| compound | system | method | remark | result |
|---|---|---|---|---|
| β-phase Si<sub>3</sub>N<sub>4</sub> (0001) surface functionalized with NH<sub>2</sub> at 6.0 groups/nm² and NH at 6.0 groups/nm² | etch step (*N)SiF3 + H2(g) → *NH + SiHF3(g) (H2 breaking the last Si-N back bond; once the site has reacted with 2 HF; the site also has a dative bond), simulation box with 1.50 nm² in-plane area | transition-state theory on HSE06-D3(BJ)//r²SCAN+rVV10 | r2SCAN+rVV10 missed its lab check on barriers; the reference surface relaxed to a lower form | decadic logarithm of the barrier-crossing frequency per vacant site in s⁻¹ from the gas at 1 Torr and 25 °C -28.1; decadic logarithm of the barrier-crossing frequency per vacant site in s⁻¹ from the gas at 1 Torr and 250 °C -14.6; decadic logarithm of the barrier-crossing frequency per vacant site in s⁻¹ from the gas at 1 Torr and 600 °C -7.4 |
| Si(001)-(2×1)-Cl surface with SB steps (rebonded) | reaction Si2H6(g) + Cl* → SiH3* + SiH3Cl(g) (exchange with a surface group; the two bonds swap partners) at a surface Si atom that is rebonded to a step, slab model with a 4.73 nm² lateral cell | transition-state theory on HSE06-D3(BJ)//r²SCAN+rVV10 with a ωB97M-V cluster correction | not checked against measurements | log10 of the number of barrier crossings per second per free site from the gas at 1 Torr, 400 °C -13.4; log10 of the number of barrier crossings per second per free site from the gas at 1 Torr, 600 °C -9.9; log10 of the number of barrier crossings per second per free site from the gas at 1 Torr, 800 °C -7.6; log10 of the number of barrier crossings per second per free site from the gas at 1 Torr, 1000 °C -6.1; log₁₀ of the first-order rate constant for reaction from the adsorbed state, in s⁻¹, at 400 °C -5.5; log₁₀ of the first-order rate constant for reaction from the adsorbed state, in s⁻¹, at 600 °C -1.6 |
| hydroxylated (101) surface of α-cristobalite SiO<sub>2</sub> with 4.9 single silanol groups nm⁻² | etch step (*O)3Si(OH) + HF(g) → (*O)3SiF + H2O(g) (HF replacing OH), periodic surface cell, 1.63 nm² in area | transition-state theory on RPBE//r²SCAN+rVV10 | r2SCAN+rVV10 missed its lab check on barriers | common logarithm of the reaction frequency per free site in s⁻¹ at 25 °C, gas supplied at 1 Torr -12.6; common logarithm of the reaction frequency per free site in s⁻¹ at 250 °C, gas supplied at 1 Torr -6.2; common logarithm of the reaction frequency per free site in s⁻¹ at 600 °C, gas supplied at 1 Torr -2.8; log10 of the first-order rate constant in s⁻¹ for reaction of the adsorbed reactant at 25 °C -8.2; log10 of the first-order rate constant in s⁻¹ for reaction of the adsorbed reactant at 250 °C 0.7; log10 of the first-order rate constant in s⁻¹ for reaction of the adsorbed reactant at 600 °C 5.4 |
| 4H-SiC(000-1) with a single hydrogen atom chemisorbed on each first-layer C atom | etch step (*Si)3CH + H2O(g) → (*Si)3C(OH) + H2(g) (H2O replacing H), simulation box with 0.98 nm² in-plane area | transition-state theory on HSE06-D3(BJ)//r²SCAN+rVV10 | r2SCAN+rVV10 missed its lab check on barriers; a lower path may exist; on the hexagonally stacked one of this polytype's two terraces | decadic logarithm of the barrier-crossing frequency per vacant site in s⁻¹ from the gas at 1 Torr and 25 °C -71.2; decadic logarithm of the barrier-crossing frequency per vacant site in s⁻¹ from the gas at 1 Torr and 250 °C -39.4; decadic logarithm of the barrier-crossing frequency per vacant site in s⁻¹ from the gas at 1 Torr and 600 °C -22.3; base-10 logarithm of the first-order rate constant in s⁻¹ for reaction of the adsorbed reactant at 25 °C -65.2 |
| otherwise clean InP(001) with the (2×4) mixed-dimer reconstruction | reaction AsH3(g) + CH3* → AsH2* + CH4(g) (exchange with a surface group; the molecule's H atom bonds to the surface group's C atom, and the rest of the molecule stays on the surface) at a surface In atom, with an H-terminated P neighbour, 2.77 nm² supercell | transition-state theory on r²SCAN+rVV10 | not checked against measurements | log10 of the number of barrier crossings per second per free site from the gas at 1 Torr, 400 °C -5.4; log10 of the number of barrier crossings per second per free site from the gas at 1 Torr, 550 °C -4.1; log10 of the number of barrier crossings per second per free site from the gas at 1 Torr, 700 °C -3.1; log₁₀ of the first-order rate constant for reaction from the adsorbed state, in s⁻¹, at 400 °C 2.5; log₁₀ of the first-order rate constant for reaction from the adsorbed state, in s⁻¹, at 550 °C 4.1 |
| (2×1) phase of H-covered Si(001) | reaction GeH4(g) + H* → GeH3* + H2(g) (exchange with a surface group; the molecule's Ge atom gives one of its own H atoms to the leaving group, and takes the surface's) at a surface Ge atom next to Si, slab model with a 2.36 nm² lateral cell | transition-state theory on rev-vdW-DF2//r²SCAN+rVV10 | not checked against measurements | log10 of the number of barrier crossings per second per free site from the gas at 1 Torr, 400 °C -8.3; log10 of the number of barrier crossings per second per free site from the gas at 1 Torr, 600 °C -5.1; log10 of the number of barrier crossings per second per free site from the gas at 1 Torr, 800 °C -3.1; log10 of the number of barrier crossings per second per free site from the gas at 1 Torr, 1000 °C -1.7 |
| otherwise H-covered Ge(001)-2×1 | reaction SiH2Cl2(g) → SiHCl2* + H* (dissociative adsorption) at the two atoms of one dimer (bare Ge and bare Ge), 2.56 nm² cell | transition-state theory on rev-vdW-DF2//r²SCAN+rVV10 | r2SCAN+rVV10 missed its lab check on barriers | log10 of the number of barrier crossings per second per free site from the gas at 1 Torr, 300 °C -1.1; log10 of the number of barrier crossings per second per free site from the gas at 1 Torr, 400 °C -0.7; log10 of the number of barrier crossings per second per free site from the gas at 1 Torr, 500 °C -0.4; log₁₀ of the first-order rate constant for reaction from the adsorbed state, in s⁻¹, at 300 °C 6.6; log₁₀ of the first-order rate constant for reaction from the adsorbed state, in s⁻¹, at 400 °C 7.3; log₁₀ of the first-order rate constant for reaction from the adsorbed state, in s⁻¹, at 500 °C 7.9 |
| hydroxylated bixbyite In<sub>2</sub>O<sub>3</sub>(111), OH_br density = 3.4 nm⁻² (br = bridging) | reaction O-InMe2* + H2O → O-InMe(OH)* + CH4 (co-reactant's ligand exchange; following O-H* + InMe3 → O-InMe2* + CH4; the grafted In is bonded to one O and one OH of the surface), slab model with a 1.78 nm² lateral cell | transition-state theory on r²SCAN+rVV10 | this method missed its lab check on barriers; a higher saddle may lie on the way; the barrier may be largely the molecule's release from another site | log10 of the number of barrier crossings per second per free site from the gas at 1 Torr, 300 °C -0.6; log10 of the number of barrier crossings per second per free site from the gas at 1 Torr, 400 °C -0.1; log₁₀ of the first-order rate constant for reaction from the adsorbed state, in s⁻¹, at 100 °C -5.2; log₁₀ of the first-order rate constant for reaction from the adsorbed state, in s⁻¹, at 200 °C -1.3; log₁₀ of the first-order rate constant for reaction from the adsorbed state, in s⁻¹, at 300 °C 1.3; log₁₀ of the first-order rate constant for reaction from the adsorbed state, in s⁻¹, at 400 °C 3.1 |
| H-covered GaP(001)-2×2 | reaction GaCH3(g) + H* → GaH(CH3)* (insertion in a surface bond) at a surface P atom, one H per dimer, 1.18 nm² cell | transition-state theory on rev-vdW-DF2//r²SCAN+rVV10 | not checked against measurements | log10 of the number of barrier crossings per second per free site from the gas at 1 Torr, 400 °C 3.7; log10 of the number of barrier crossings per second per free site from the gas at 1 Torr, 550 °C 3.5; log10 of the number of barrier crossings per second per free site from the gas at 1 Torr, 700 °C 3.4; log₁₀ of the first-order rate constant for reaction from the adsorbed state, in s⁻¹, at 400 °C 9.3; log₁₀ of the first-order rate constant for reaction from the adsorbed state, in s⁻¹, at 550 °C 9.9; log₁₀ of the first-order rate constant for reaction from the adsorbed state, in s⁻¹, at 700 °C 10.4 |
| (110)-oriented RuAl with a clean surface | etch step CHF3(g) → CHF2 (on 2 Ru) + F (on 1 Al and 1 Ru) (CHF3 breaking its C-F bond), periodic surface cell, 1.00 nm² in area | transition-state theory on RPBE//r²SCAN+rVV10 | not checked against measurements; a lower path may exist; its electronic state is in doubt; r2SCAN+rVV10's magnetism here may be an artefact | common logarithm of the reaction frequency per free site in s⁻¹ at 25 °C, gas supplied at 1 Torr -22.5; common logarithm of the reaction frequency per free site in s⁻¹ at 250 °C, gas supplied at 1 Torr -11.3; common logarithm of the reaction frequency per free site in s⁻¹ at 600 °C, gas supplied at 1 Torr -5.0 |
| Si<sub>0.25</sub>Ge<sub>0.75</sub>(001) 2×1 surface with spectator H adatoms away from the reaction site | reaction Si2H6(g) → SiH3* + SiH3* (dissociative adsorption) at the two atoms of one dimer (bare Si and bare Si), slab model with a 2.51 nm² lateral cell | transition-state theory on HSE06-D3(BJ)//r²SCAN+rVV10 | r2SCAN+rVV10 missed its lab check on barriers; one random arrangement of the alloy | log10 of the number of barrier crossings per second per free site from the gas at 1 Torr, 300 °C 1.9; log10 of the number of barrier crossings per second per free site from the gas at 1 Torr, 400 °C 1.9; log10 of the number of barrier crossings per second per free site from the gas at 1 Torr, 500 °C 1.9; log₁₀ of the first-order rate constant for reaction from the adsorbed state, in s⁻¹, at 300 °C 7.8; log₁₀ of the first-order rate constant for reaction from the adsorbed state, in s⁻¹, at 400 °C 8.5; log₁₀ of the first-order rate constant for reaction from the adsorbed state, in s⁻¹, at 500 °C 9.0 |
| H-covered AlN(000-1) | reaction Al(CH3)3(g) + H* → Al(CH3)2* + CH4(g) (exchange with a surface group; the molecule's C atom bonds to the surface group's H atom, and the rest of the molecule stays on the surface) at a surface N atom, H on three top atoms in four, 1.00 nm² cell | transition-state theory on rev-vdW-DF2//r²SCAN+rVV10 | not checked against measurements | log10 of the number of barrier crossings per second per free site from the gas at 1 Torr, 1100 °C 2.1; log10 of the number of barrier crossings per second per free site from the gas at 1 Torr, 1350 °C 1.8; log10 of the number of barrier crossings per second per free site from the gas at 1 Torr, 1600 °C 1.5; log₁₀ of the first-order rate constant for reaction from the adsorbed state, in s⁻¹, at 1100 °C 9.2; log₁₀ of the first-order rate constant for reaction from the adsorbed state, in s⁻¹, at 1350 °C 9.9; log₁₀ of the first-order rate constant for reaction from the adsorbed state, in s⁻¹, at 1600 °C 10.4 |
| clean Si(001)-(2×1) | reaction AsH3(g) → AsH2* + H* (dissociative adsorption; AsH2 goes to the Ga atom and H to the Si atom) at the two atoms of one dimer (bare Si and bare Ga), slab model with a 2.36 nm² lateral cell | transition-state theory on r²SCAN+rVV10 | this method missed its lab check on barriers; a lower path may exist | log10 of the number of barrier crossings per second per free site from the gas at 1 Torr, 400 °C 2.7; log10 of the number of barrier crossings per second per free site from the gas at 1 Torr, 600 °C 2.9; log10 of the number of barrier crossings per second per free site from the gas at 1 Torr, 800 °C 3.0; log10 of the number of barrier crossings per second per free site from the gas at 1 Torr, 1000 °C 3.1 |
| pristine tetragonal SrTiO<sub>3</sub>(001) with TiO<sub>2</sub> termination | etch step *TiF + HF(g) → *TiF-F + H (on 1 O) (HF splitting its H-F bond; once the site has reacted with 1 HF), periodic surface cell, 1.21 nm² in area | transition-state theory on ωB97M-V//r²SCAN+rVV10 | not checked against measurements; a barrierless path may exist; a higher saddle may lie on the way; a lower path may exist; a surface atom is also pulled from its site | common logarithm of the reaction frequency per free site in s⁻¹ at 250 °C, gas supplied at 1 Torr -0.2; common logarithm of the reaction frequency per free site in s⁻¹ at 600 °C, gas supplied at 1 Torr 0.7; log10 of the first-order rate constant in s⁻¹ for reaction of the adsorbed reactant at 25 °C -7.1; log10 of the first-order rate constant in s⁻¹ for reaction of the adsorbed reactant at 250 °C 1.4; log10 of the first-order rate constant in s⁻¹ for reaction of the adsorbed reactant at 600 °C 5.9 |
| LaF<sub>3</sub>(0001) | ligand transfer F* + SiCl4 → Cl* + SiFCl3, which hands Cl to a top La atom (originally bonded to 9 F; already with 1 Cl in place of as many F), periodic surface cell, 1.33 nm² in area | transition-state theory on ωB97M-V//r²SCAN+rVV10 | r2SCAN+rVV10 missed its lab check on barriers; other bonds change too; the barrier may be largely the molecule's release from another site | common logarithm of the reaction frequency per free site in s⁻¹ at 150 °C, gas supplied at 1 Torr 3.6; common logarithm of the reaction frequency per free site in s⁻¹ at 250 °C, gas supplied at 1 Torr 3.1; common logarithm of the reaction frequency per free site in s⁻¹ at 350 °C, gas supplied at 1 Torr 2.8; log10 of the first-order rate constant in s⁻¹ for reaction of the adsorbed reactant at 150 °C 7.4; log10 of the first-order rate constant in s⁻¹ for reaction of the adsorbed reactant at 250 °C 8.3; log10 of the first-order rate constant in s⁻¹ for reaction of the adsorbed reactant at 350 °C 8.9 |
| bare Ru(0001) | etch step CF4(g) → CF3 (on 1 Ru) + F (on 3 Ru) (CF4 breaking its C-F bond), 1.01 nm² cell | transition-state theory on rev-vdW-DF2//r²SCAN+rVV10 | not checked against measurements | common logarithm of the reaction frequency per free site in s⁻¹ at 25 °C, gas supplied at 1 Torr -20.4; common logarithm of the reaction frequency per free site in s⁻¹ at 250 °C, gas supplied at 1 Torr -9.8; common logarithm of the reaction frequency per free site in s⁻¹ at 600 °C, gas supplied at 1 Torr -3.9; log10 of the first-order rate constant in s⁻¹ for reaction of the adsorbed reactant at 25 °C -12.2 |